Simulation summary

At the RPBE level, Al3InN4 (P3m1, #156) (remark: doubtful: it includes the strain energy of another functional's geometry) shows an enthalpy of mixing ΔH_mix from the P63mc end members AlN and InN of 102.4 meV per atom.